formula & system & functional & remark & binding energy per atom against isolated adatoms (positive if bound) [eV] & energy to detach one atom as an isolated adatom [eV] & energy per atom relative to the bulk metal [eV] & binding energy per atom against free atoms (positive if bound) [eV] \\
\hline
a 4-atom Fe cluster on monolayer 1T-HfS2 & lowest form found, unreacted with the surface & DFT-PBEsol & the same calculation in r2SCAN+rVV10 missed its lab check & -0.26 & -0.11 & 1.24 & 4.41 \\
Ni3 cluster on Pt(111) & most favorable adsorption geometry found, cluster unreacted with the surface & r²SCAN+rVV10 & this method missed its lab check; the program warned about an electronic state & 0.16 & 0.53 & 0.50 & 4.34 \\